Crystal & Space group & Case & Theory & Remark & Isotropic hyperfine parameter a for ²⁷Al [MHz] & Axial part b of the aluminum-27 hyperfine interaction (A∥ = A_iso + 2b) [MHz] \\
\hline
AlN & - & manganese on the aluminum site, charge -1, spin 5/2, about C3v symmetry, nucleus: Al with 4 N at 1.85 to 1.90 Å, 3.09 Å from the atom with the most spin, mean of 3 alike & DD-PBE0 on HSE06 geometries & the isotropic part lacks core polarization & 2.56 & 0.65 \\
alpha-Al2O3 & R-3c & carbon on the aluminum site adjacent to calcium on the aluminum site, charge +1, spin 1/2, about C1 symmetry, nucleus: Al with 6 O at 1.80 to 2.00 Å, 1.8 Å from the atom with the most spin & DFT-HSE06 & a lower, rearranged state exists; the isotropic part lacks core polarization & -19.1 & 1.42 \\